| Crystal | System | Theory | Remark | Result |
|---|---|---|---|---|
| tetragonal zirconia | substitutional H impurity at the O site | DD-RSH-CAM | the carriers may be the host's own; this method missed its lab check | transition level ε(+3/+1) measured from the VBM 3.98 eV; transition level ε(+3/+1) measured down from the CBM 2.68 eV; transition level ε(+1/−1) measured from the VBM 5.74 eV; transition level ε(+1/−1) measured down from the CBM 0.93 eV |
| 4H-silicon carbide | substitutional Pt impurity at the Si site, hexagonal Si site, spin moment 0 μB in charge state +2 and 1 μB in charge state +1 | r²SCAN | this method missed its lab check | transition level ε(+2/+1) measured from the VBM 0.33 eV; transition level ε(+2/+1) measured down from the CBM 2.28 eV |